Calculated properties

According to r2SCAN+rVV10 on rescaled rev-vdW-DF2 geometries, migration of the C atom deeper into Ru at its (101̄0) surface (θ_C = 1.4 atoms/nm², lowest surface minimum → lowest subsurface minimum ≤ 2.15 Å deep) (remark: a lower route may have been missed) has an energy barrier for the entire pathway, neglecting zero-point vibrational energy of 0.97 eV.
According to rev-vdW-DF2//r2SCAN+rVV10, the reaction H* + H* → H2(g) (recombinative desorption; both atoms leave one Si atom) with both atoms from the first of two neighbouring top atoms that aren't dimerised (SiH-H and SiH-H) on H-covered Si(001)-2×1, strained by +1.5% in its plane (2.44 nm² cell) (remark: r2SCAN+rVV10 missed its lab check on barriers; includes a rearrangement after desorption) has an energetic span of the reaction path, desorption included (largest rise from any state to a later one) of 1.86 eV.
At the RPBE//r2SCAN+rVV10 level, the etch step *MoF2 + *F → MoF3(g) (the Mo is an adatom, and takes F from the terrace) on Mo(110) with 3.6 F/nm² on the terrace (periodic surface cell, 1.12 nm² in area) (remark: not checked against measurements; the open-shell product is less sure) shows an effective barrier including desorption, defined as the largest rise from any state to a later state of 3.38 eV.
At the r2SCAN+rVV10 on rescaled rev-vdW-DF2 geometries level, inward migration of N at the Si-terminated t-MoSi₂(112) surface (N_ads → N_sub for the weakest-bound of 4 adatoms per cell (4.8 atoms nm⁻²), minimum-energy sites, subsurface site taken within the first 2.15 Å, coadsorbates staying on the surface) (remark: not checked against measurements) shows an energy barrier for the entire pathway, neglecting zero-point vibrational energy of 2.17 eV.
At the r2SCAN+rVV10 level, the etch step *CoCl2 + *Cl → CoCl3(g) (the Co is an adatom, and takes Cl from the terrace) on Co(0001) with 7.1 Cl/nm² on the terrace (periodic surface cell, 0.84 nm² in area) (remark: not checked against measurements; the open-shell product is less sure) shows an effective barrier including desorption, defined as the largest rise from any state to a later state of 2.48 eV.
According to BEEF-vdW on rescaled rev-vdW-DF2 geometries, outward O diffusion at Si-terminated C54 TiSi₂(111) (axes a < b < c, the most weakly bound atom of an adsorbed layer of 10.3 O atoms/nm² (7 per cell), with the others left on the surface, from its most stable site up to 2.15 Å deep to that on the surface) (remark: not checked against measurements; the clean surface is partly reconstructed; metastable, as a structure with another adatom moved lies lower) has an energy barrier for the entire pathway, neglecting zero-point vibrational energy of 2.23 eV.
According to RPBE//r2SCAN+rVV10, the ligand transfer F* + TiCl4 → Cl* + TiFCl3, which hands Cl to a top Zn atom (originally bonded to 4 F and 1 O; already with 1 Cl in place of as many F) on fluorinated hexagonal wurtzite (P6_3mc) ZnO(101̄0) with 11.9 F/nm² (periodic surface cell, 1.34 nm² in area) (remark: r2SCAN+rVV10 missed its lab check on barriers; no saddle was found; the barrier from the intact adsorbed state is unknown; the surface is metastable, as it has a lower form) has an effective barrier including desorption, defined as the largest rise from any state to a later state of 0.00 eV.
According to rev-vdW-DF2//r2SCAN+rVV10, the reaction OH* + MeSO3H → O3SMe* + H2O (surface group's replacement) on La₂O₃ (0001) (hexagonal, hydroxylated, 10.0 OH/nm²) (slab model with a 1.20 nm² lateral cell) (remark: not checked against measurements; no saddle was found; the product isn't quite the equation's) has an energetic span of the reaction path, desorption included (largest rise from any state to a later one) of 0.21 eV.
According to RPBE on rescaled rev-vdW-DF2 geometries, inward diffusion of S at the Al-terminated RuAl(100) surface (1.4 S atoms/nm², from its most stable site up to 2.15 Å deep to that 2.15 to 4.3 Å deep) (remark: not checked against measurements; a host atom moved far off its site; metastable, as a structure with a displaced host atom lies over 1 eV lower; the saddle leads to a state with a displaced host atom) has an energy barrier for the entire pathway, neglecting zero-point vibrational energy of 1.04 eV.
At the r2SCAN+rVV10 on rescaled rev-vdW-DF2 geometries level, migration of the O atom deeper into Rh at its (110) surface (θ_O = 1.6 atoms/nm², lowest surface minimum → lowest subsurface minimum ≤ 2.15 Å deep) shows an energy barrier for the entire pathway, neglecting zero-point vibrational energy of 3.70 eV.
At the r2SCAN+rVV10 on rescaled rev-vdW-DF2 geometries level, N diffusion into the Ni/Si-terminated NiSi(111) surface (axes b < a < c, the most weakly bound atom of an adsorbed layer of 5.2 N atoms/nm² (4 per cell), with the others left on the surface, from its most stable site up to 2.15 Å deep to that 2.15 to 4.3 Å deep) (remark: not checked against measurements; the layer reconstructs the surface, and other reconstructions may be lower) shows an energy barrier for the entire pathway, neglecting zero-point vibrational energy of 1.47 eV.
At the r2SCAN+rVV10 on rescaled rev-vdW-DF2 geometries level, migration of the O atom deeper into Pd at its (100) surface (θ_O = 1.6 atoms/nm², lowest surface minimum → lowest subsurface minimum ≤ 2.15 Å deep) shows an energy barrier for the entire pathway, neglecting zero-point vibrational energy of 1.34 eV.